Simulation summary

Compound; Symmetry; Case; Functional; Conduction band minimum below the vacuum level [eV]; expt.
TiGeO4; I41/a; (001) surface, 5.1 Å film; HSE06 hybrid DFT; 4.14; -
PtO2; P63mc; sheet, 1 layer; HSE06@PBE; 4.95; -
orthorhombic tantalum pentoxide (Ta2O5); Cmmm; (010) surface plane, 6.6 Å thick film; BLYP; 3.40; Ta2O5 (phase not stated): electron affinity = 3.2 eV
(010)-oriented orthorhombic lead chloride surface; -; 9.0 Å thick film; DFT-LDA; 3.95; -
galena (lead sulfide); -; (110) surface plane, 4.3 Å thick film; r2SCAN meta-GGA; 2.95; PbS (Fm-3m): electron affinity = 4.6 eV (300 K)
(110)-oriented tetragonal Li2ClBr surface; P4/mmm; 16.0 Å thick film; PBE+D3(BJ); 1.35; -
TiCrO4; Pmn21; (100) surface, 4.4 Å film; r2SCAN meta-GGA; 5.06; -
(11-20)-oriented rhombohedral GaAlO3 surface; R3c; 9.8 Å thick film; PBE+D3(BJ); 4.74; -
(010)-oriented orthorhombic In2AlSb2As surface; Imm2; 19.9 Å thick film; DFT (PBEsol); 4.24; -
Bi3SbTe3Se3; -; sheet; SCAN; 4.80; -
In2S3; R-3c; (0001) surface, 8.7 Å film; PW91; 5.05; -
(10-10)-oriented wurtzite mercury sulfide surface; -; 14.7 Å thick film; DFT (PBE); 5.28; -
(100)-oriented R-niobium pentoxide surface; -; 19.3 Å thick film; DFT (PBEsol); 4.70; Nb2O5 (phase not stated): electron affinity = 4.25 eV (from conduction band minimum versus vacuum)
In2AlPAs2; Cm; (010) surface, 8.4 Å film; DFT (PBE); 3.94; -
(11-20)-oriented rhombohedral InBP2 surface; R3m; 5.4 Å thick film; optB86b-vdW; 4.22; -
(001)-oriented β-beryllium oxide surface; -; 9.4 Å thick film; RPBE+D3; 0.52; BeO (P63mc): electron affinity = 1.5 eV
monoclinic NbMoReS6; Cm; sheet, 1-layer slab; PBE0; 4.13; -
monoclinic WMoS2Te2; Cm; sheet, thickness of 3 layers; rev-vdW-DF2; 4.10; -
SnGeSb4Se8; C2/m; sheet, 2 layers; rVV10; 5.09; -
theta-Al2O3; C2/m; (100) surface, 5.8 Å film; DFT (PBE); 2.77; Al2O3 (phase not stated): electron affinity = 1.92 eV
(10-10)-oriented wurtzite gallium phosphide surface; P63mc; 6.7 Å thick film; PBE+D3(BJ)+SOC; 3.77; GaP (cubic, F-43m): electron affinity = 4 eV
(010)-oriented monoclinic GeSi2N4 surface; P21/m; 5.9 Å thick film; DFT (PBEsol); 4.64; -
(110)-oriented c-boron phosphide surface; -; 20.8 Å thick film; rev-vdW-DF2; 5.28; -
SnSiO4; Cmmm; (010) surface, 9.8 Å film; PBE0@PBE; 5.11; -